Within RPBE + harmonic transition-state theory on rescaled rev-vdW-DF2 geometries and vibrations, outward diffusion of O at the stepped Rh(211) surface (the most weakly bound atom of an adsorbed layer of 5.6 O atoms/nm² (4 per cell), with the others left on the surface, from its most stable site up to 2.15 Å deep to that on the surface) (remark: not checked against measurements) is found to have a log10 of the rate constant in s⁻¹ (200 °C) of 8.9, a log10 of the rate constant in s⁻¹ (300 °C) of 9.7 and a log10 of the rate constant in s⁻¹ (400 °C) of 10.2.

Within r²SCAN+rVV10 + harmonic transition-state theory on rescaled rev-vdW-DF2 geometries and vibrations, outward migration of atomic oxygen at the silicon-terminated (021) surface of ZrSi2 (axes c < a < b, the most weakly bound atom of an adsorbed layer of 9.8 O atoms/nm² (6 per cell), with the others left on the surface, from its most stable site up to 2.58 Å deep to that on the surface) (remark: not checked against measurements; metastable, as a structure with a displaced host atom lies lower; magnetic, but relaxed without spin) is found to have a log10 of the rate constant in s⁻¹ (200 °C) of 9.0, a log10 of the rate constant in s⁻¹ (300 °C) of 9.7 and a log10 of the rate constant in s⁻¹ (400 °C) of 10.2.

The reaction Si-C + H2 → Si-H + H-C of one molecule with one Si-C bond in amorphous Si46N32C26H28 (SiCN:H, [H] = 21 at.%) (at one 2.03 Å bond picked for a low transition state, with the attacked Si bonded to 2 N and 2 C, and the leaving C to 4 Si at angles of 112°, 121° and 131° to the bond) was studied in transition-state theory on r²SCAN+rVV10 (remark: not checked against measurements; the glass is a bond-switching model; other bonds change too; this glass's gap and easiest reactions may be those of defects; no tunnelling or back reaction), where its log10 of the rate constant in s⁻¹ (once the molecule is beside the bond, 400 °C) equals 2.1, its log10 of the rate per bond in s⁻¹ (in equilibrium with the gas at 1 bar, 400 °C) equals -4.3, its log10 of the rate constant in s⁻¹ (once the molecule is beside the bond, 900 °C) equals 6.1 and its log10 of the rate per bond in s⁻¹ (in equilibrium with the gas at 1 bar, 900 °C) equals 0.3.

Within RPBE + harmonic transition-state theory on rescaled rev-vdW-DF2 geometries and vibrations, inward diffusion of P at the Cu(100) surface (1.7 P atoms/nm², from its most stable site on the surface to that 2.15 to 4.3 Å deep) (remark: not checked against measurements; the saddle leads to a state with a displaced host atom) is found to have a log10 of the rate constant in s⁻¹ (200 °C) of -18.7, a log10 of the rate constant in s⁻¹ (300 °C) of -13.2 and a log10 of the rate constant in s⁻¹ (400 °C) of -9.4.

inward diffusion of O at the Ru(10-11) surface (1.5 O atoms/nm², from its most stable site on the surface to that up to 2.15 Å deep) was studied in BEEF-vdW + harmonic transition-state theory on rescaled rev-vdW-DF2 geometries and vibrations (remark: the same calculation in rev-vdW-DF2 missed its lab check), where its log10 of the rate constant in s⁻¹ (200 °C) equals -20.5, its log10 of the rate constant in s⁻¹ (300 °C) equals -14.7 and its log10 of the rate constant in s⁻¹ (400 °C) equals -10.5.

O in-diffusion at Al/Ru-terminated RuAl(110) (the most weakly bound atom of an adsorbed layer of 5.3 O atoms/nm² (4 per cell), with the others left on the surface, from its most stable site up to 2.15 Å deep to that 2.15 to 4.3 Å deep) was studied in RPBE + harmonic transition-state theory on rescaled rev-vdW-DF2 geometries and vibrations (remark: not checked against measurements), where its log10 of the rate constant in s⁻¹ (200 °C) equals -4.4, its log10 of the rate constant in s⁻¹ (300 °C) equals -1.4 and its log10 of the rate constant in s⁻¹ (400 °C) equals 0.7.

outward diffusion of O at the Mo/Si-terminated tetragonal MoSi2(110) surface (the most weakly bound atom of an adsorbed layer of 5.6 O atoms/nm² (3 per cell), with the others left on the surface, from its most stable site 2.15 to 4.3 Å deep to that up to 2.15 Å deep) was studied in rev-vdW-DF2 + harmonic transition-state theory (remark: not checked against measurements), where its log10 of the rate constant in s⁻¹ (200 °C) equals 4.8, its log10 of the rate constant in s⁻¹ (300 °C) equals 6.2 and its log10 of the rate constant in s⁻¹ (400 °C) equals 7.3.

Within transition-state theory on r²SCAN+rVV10, the reaction Se-Se + HF → Se-F + H-Se of one molecule with one Se-Se bond in As2Se3 (amorphous) (at one 2.33 Å bond picked as typical, with the attacked Se bonded to 1 Se and 1 As, and the leaving Se to 1 Se and 1 As at an angle of 103° to the bond) (remark: not checked against measurements; a learned potential made the glass; may be several orders of magnitude too high; the highest of 2 saddles; no tunnelling or back reaction) is found to have a log10 of the rate constant in s⁻¹ (once the molecule is beside the bond, 25 °C) of -26.3 and a log10 of the rate per bond in s⁻¹ (in equilibrium with the gas at 1 bar, 25 °C) of -26.3.